DFT results

Task: estimate the ωB97M-V//r2SCAN+rVV10 result for the reaction Hf(SCH3)3* + CH3SH(g) → Hf(SCH3)4* + H* (on O) at a top Hf atom (originally bonded to 6 O) on unmodified (1̄11) face of monoclinic-phase HfO₂ (1.31 nm^2 surface supercell) (remark: not checked against measurements; a state may be metastable; the last uptake includes an O atom's return to its site).
Answer: reaction energy of the ligand's uptake -0.81 eV

Task: estimate the rev-vdW-DF2//r2SCAN+rVV10 result for the reaction Zr* + F* + CF3COOH(g) → Zr(CF3COO)* + HF(g) at a top Zr atom (originally bonded to 6 F) on β-ZrF4(100) (1.54 nm² cell) (remark: not checked against measurements).
Answer: reaction energy of the ligand's uptake -0.22 eV

Task: estimate the HSE06-D3(BJ)//r2SCAN+rVV10 result for the reaction Ga* + F* + Sn(acac)2(g) → Ga(acac)* + SnF(acac)(g) at a top Ga atom (originally bonded to 5 F) on GaF₃(011̄2), fivefold site (2.01 nm^2 surface supercell) (remark: not checked against measurements).
Answer: reaction energy of the ligand's uptake -1.39 eV

Task: estimate the rev-vdW-DF2//r2SCAN+rVV10 result for the reaction Al(CO)* + CO(g) → Al(CO)2* at the added Al atom (originally bonded to 5 F) on (011̄2) face of α-AlF₃ after addition of one AlF₃ formula unit (1.92 nm^2 surface supercell) (remark: not checked against measurements; a state may be metastable).
Answer: reaction energy of the ligand's uptake -0.13 eV

Q: What does r2SCAN+rVV10 give for the reaction Ga(N2H4)* + N2H4(g) → Ga(N2H4)2* at a top Ga atom (originally bonded to 3 F and 2 O) on fluorinated β-Ga₂O₃(010) with 11.6 F/nm² (1.37 nm^2 surface supercell) (remark: not checked against measurements; a state may be metastable; the surface is metastable, as it has a lower form)?
A: The reaction energy of the ligand's uptake is -1.35 eV.

Task: estimate the RPBE//r2SCAN+rVV10 result for the reaction Al(CF3COO)* + CF3COOH(g) → Al(CF3COO)2* + H* (on O) at a top Al atom (originally bonded to 3 O) on bare amorphous Al2O3 (1.11 nm² cell) (remark: not checked against measurements; one patch of a glass that a learned potential made).
Answer: reaction energy of the ligand's uptake -2.12 eV

Task: estimate the RPBE//r2SCAN+rVV10 result for the reaction Zr(OCH3)* + CH3OH(g) → Zr(OCH3)2* + H* (on O) at a top Zr atom (originally bonded to 6 O) on unmodified (1̄11) face of monoclinic-phase ZrO₂ (1.33 nm^2 surface supercell) (remark: not checked against measurements).
Answer: reaction energy of the ligand's uptake -0.37 eV

Q: What does HSE06-D3(BJ)//r2SCAN+rVV10 give for the reaction In* + F* + CH3OH(g) → In(OCH3)* + HF(g) at a top In atom (originally bonded to 3 O and 3 F) on F-covered bixbyite In₂O₃(111) with 3.4 F atoms per nm² (1.78 nm^2 surface supercell) (remark: not checked against measurements)?
A: The reaction energy of the ligand's uptake is -0.01 eV.

Q: What does r2SCAN+rVV10 give for the reaction La(OCH3)2* + F* + Si(CH3)3(OCH3)(g) → La(OCH3)3* + SiF(CH3)3(g) at a top La atom (originally bonded to 9 F) on LaF₃(0001) (1.33 nm^2 surface supercell) (remark: not checked against measurements)?
A: The reaction energy of the ligand's uptake is 0.07 eV.

Q: What does r2SCAN+rVV10 give for the reaction Hf(CH3)* + F* + Al(CH3)3(g) → Hf(CH3)2* + AlF(CH3)2(g) at a top Hf atom (originally bonded to 6 F) on amorphous HfF4 (1.39 nm² cell) (remark: not checked against measurements; one site of one small amorphous model)?
A: The reaction energy of the ligand's uptake is 0.30 eV.

Task: estimate the rev-vdW-DF2//r2SCAN+rVV10 result for the reaction Zn(NMe2)* + F* + HNMe2(g) → Zn(NMe2)2* + HF(g) at a top Zn atom (originally bonded to 4 F and 1 O) on fluorinated ZnO(101̄0) in the wurtzite structure, 11.9×10¹⁴ F/cm² (1.34 nm^2 surface supercell) (remark: not checked against measurements; the last uptake includes an O atom's return to its site; the surface is metastable, as it has a lower form).
Answer: reaction energy of the ligand's uptake 0.20 eV

Q: What does HSE06-D3(BJ)//r2SCAN+rVV10 give for the reaction Zr(C2H5)3* + F* + C2H6(g) → Zr(C2H5)4* + HF(g) at a top Zr atom (originally bonded to 6 F) on β-ZrF4(100) (1.54 nm² cell) (remark: not checked against measurements)?
A: The reaction energy of the ligand's uptake is 3.93 eV.

Task: estimate the rev-vdW-DF2//r2SCAN+rVV10 result for the reaction Li* + F* + HBr(g) → LiBr* + HF(g) at a top Li atom (originally bonded to 5 F) on LiF(100) (1.18 nm^2 surface supercell) (remark: not checked against measurements).
Answer: reaction energy of the ligand's uptake 0.42 eV

Q: What does ωB97M-V//r2SCAN+rVV10 give for the reaction AlBr2* + F* + SiBr4(g) → AlBr3* + SiFBr3(g) at a top Al atom (originally bonded to 4 F and 2 O) on amorphous AlOF (in a rebuilt form of the surface, 1.39 nm² cell) (remark: not checked against measurements; a state may be metastable; one site of one small amorphous model)?
A: The reaction energy of the ligand's uptake is 0.38 eV.

Task: estimate the HSE06-D3(BJ)//r2SCAN+rVV10 result for the reaction Mg(NH3)* + NH3(g) → Mg(NH3)2* at a top Mg atom (originally bonded to 5 Cl) on MgCl₂(101̄4) (1.56 nm^2 surface supercell) (remark: not checked against measurements; a state may be metastable).
Answer: reaction energy of the ligand's uptake -0.73 eV

Task: estimate the HSE06-D3(BJ)//r2SCAN+rVV10 result for the reaction Sn* + F* + SiCl4(g) → SnCl* + SiFCl3(g) at a top Sn atom (originally bonded to 5 O and 1 F) on fluorinated rutile SnO2(110), with 9.3 F per nm² (1.29 nm² cell) (remark: not checked against measurements; sensitive to the slab's thickness).
Answer: reaction energy of the ligand's uptake -0.81 eV